DFT results

PBEsol+DMFT run on Ru-Fe-Al compound Ru₄FeAl₃ (P4/mmm, tetragonal) finished: largest lasting moment of a d shell in the paramagnet = 2.319 μB, largest instantaneous moment of a d shell = 2.638 μB
r2SCAN meta-GGA run on calcium platinum phosphide (CaPtP) (P6₃/mmc, hexagonal) finished: lattice constant a = 4.029 Å, lattice constant c = 8.521 Å, density = 7.379 g/cm³, mean distance to the nearest neighbour = 2.602 Å, shortest distance between two atoms = 2.326 Å
MGGAC run on CuCr5Se8 (I-4m2) finished: density of states within about 0.4 eV of the Fermi level = 0.256 states/eV per atom, spin polarisation near the Fermi level = 90.83 %, largest spin moment on one atom = 3.509 μB
DFT (PBEsol) run on tungsten ruthenium selenide (W₂RuSe₄) (P1̄, triclinic) finished: transverse speed of sound in a polycrystal = 1.961 km/s, elastic Debye temperature = 235.3 K
DFT-LDA run on bcc iron (Im3̄m, cubic) finished: density of states within about 0.4 eV of the Fermi level = 1.070 states/eV per atom, spin polarisation near the Fermi level = 30.01 %, largest spin moment on one atom = 2.150 μB; vs experimental value: ordered moment 2.2 μB (bcc, for Fe, 0 K, neutron diffraction)
BEEF-vdW run on Pd6ZnIn5 (C2/m), (010) surface, 20.5 Å film finished: calculated band gap = 0.00 eV
DFT (PBEsol) run on Ge3 Mo8 Si3 Ti2 (P1, triclinic), neutral V_Si center (site 2 of 2), 32-atom cell, chemical potentials of the pure elements (remark: doubtful: it relaxed to a cell whose proportions differ from the given one's by over 8%) finished: formation energy = 3.52 eV
DFT-LDA run on Zn5Cd3S2Se4Te2 (Cm) (remark: doubtful: the gap is so narrow that the bands may be inverted) finished: mean electron effective mass = 0.06 m_e